DFT results

Mo(NH₃)P(PF₃)₃ adsorbate on the mixed molybdenum/nitrogen termination of beta-Mo₂N(001) / RPBE//rev-vdW-DF2 (remark: the same calculation in rev-vdW-DF2 missed its lab check; some starts fell apart, so it may be short-lived) / energy of formation from Mo(s), HF(g), PH₃(g), NH₃(g) and H₂(g): -6.02 eV
interstitial O in amorphous In2O3, at a site where it rests at charge 0 as a peroxide ion, with O bonded to In at 2.21 Å, In at 2.42 Å, and O bonded to In at 2.25 Å, In at 2.32 Å, In at 2.56 Å, Fermi level at the conduction band minimum, against ½O2 / DD-PBE0 (remark: a learned potential made the glass; not checked against measurements, and a related check on crystals missed; one site in one model) / formation energy in charge state 0: 0.90 eV / formation energy in charge state -2: -1.33 eV